r2SCAN on HSE06 geometries gives Zr-site Os in monoclinic zirconium dioxide (charge 0, spin 1, about C1 symmetry, nucleus: Zr with 7 O at 2.05 to 2.26 Å, 3.19 Å from the atom with the most spin) (remark: hardly checked against measurements for such a metal; the isotropic part is numerically unsure by about 3 MHz; the isotropic part lacks core polarization; in a test radical the isotropic part was over 25% off the all-electron value) a ⁹¹Zr isotropic hyperfine coupling constant of -9.60 MHz.
HSE06 predicts that the Zr–O complex (Zr_La–O_i) in hexagonal lanthana (charge 0, spin 1/2, about Cs symmetry, nucleus: Zr with 5 O at 2.01 to 2.13 Å, part of the defect, 3.33 Å from the atom with the most spin) (remark: this charge is never the stable one; the isotropic part is numerically unsure by about 3 MHz; the isotropic part lacks core polarization) has a ⁹¹Zr isotropic hyperfine coupling constant of 3.30 MHz.
DD-PBE0 on HSE06 geometries predicts that the La–W complex (La_Hf–W_Hf) in ordered Hf0.5Zr0.5O2 [Pc] (polar orthorhombic phase, Hf and Zr in alternate (001) planes, charge -1, spin 1, about C1 symmetry, nucleus: Zr with 7 O at 2.03 to 2.26 Å, 3.45 Å from the atom with the most spin) (remark: hardly checked against measurements for such a metal; the isotropic part is numerically unsure by about 3 MHz; the isotropic part lacks core polarization) has a ⁹¹Zr isotropic hyperfine coupling constant of -6.08 MHz.
r2SCAN on HSE06 geometries predicts that La on Zr's site next to N on O's site in ZrSiO4 [I41/amd] (charge +1, spin 1/2, about C1 symmetry, nucleus: Zr with 8 O at 2.08 to 2.33 Å, 4.25 Å from the atom with the most spin) (remark: a lower, rearranged state exists; the isotropic part is numerically unsure by about 3 MHz; the isotropic part lacks core polarization; in a test radical the isotropic part was over 25% off the all-electron value) has a ⁹¹Zr isotropic hyperfine coupling constant of -10.9 MHz.
DD-PBE0 on HSE06 geometries gives the C–Zr complex (C_Al–Zr_Al) in alpha-aluminum oxide (charge +1, spin 1/2, about C3 symmetry, nucleus: Zr with 6 O at 2.00 to 2.10 Å, part of the defect, 3.07 Å from the atom with the most spin) (remark: this charge is never the stable one; the isotropic part is numerically unsure by about 3 MHz; the isotropic part lacks core polarization) a ⁹¹Zr isotropic hyperfine coupling constant of 4.42 MHz.
PBEsol on HSE06 geometries predicts that the Zr–vacancy complex (Zr_Y–V_O) in bixbyite yttria (charge 0, spin 1/2, on the Y site with 6 O at a mean 2.28 Å, about C1 symmetry, nucleus: Zr with 5 O at 2.08 to 2.32 Å, part of the defect and with the most spin) (remark: the isotropic part is numerically unsure by about 3 MHz; the isotropic part lacks core polarization) has a ⁹¹Zr isotropic hyperfine coupling constant of -20.3 MHz.
r2SCAN on HSE06 geometries gives the Zr–vacancy complex (Zr_In–V_In) in bixbyite indium(III) oxide (charge -1, spin 1/2, on the In site with 6 O at a mean 2.18 Å and the In site with 6 O at a mean 2.19 Å, about C1 symmetry, nucleus: Zr with 6 O at 1.97 to 2.26 Å, part of the defect, 5.37 Å from the atom with the most spin) (remark: this charge is never the stable one; the isotropic part is numerically unsure by about 3 MHz; the isotropic part lacks core polarization; in a test radical the isotropic part was over 25% off the all-electron value) a ⁹¹Zr isotropic hyperfine coupling constant of 0.04 MHz.
PBEsol on HSE06 geometries predicts that the N–Zr complex (N_O–Zr_Si) in α-quartz silica [P3221] (charge +2, spin 1/2, about C1 symmetry, nucleus: Zr with 6 O at 1.87 to 2.89 Å and 1 N at 2.17 Å, part of the defect, 2.17 Å from the atom with the most spin) (remark: the isotropic part is numerically unsure by about 3 MHz; the isotropic part lacks core polarization) has a ⁹¹Zr isotropic hyperfine coupling constant of 14.2 MHz.